Simulation summary

Formula  Symmetry  Method  Energy of formation [eV/atom]
AgFe2OF5  Imm2  HSE  -2.15
rhombohedral Cs3LaBr6  R-3c  r²SCAN  -2.17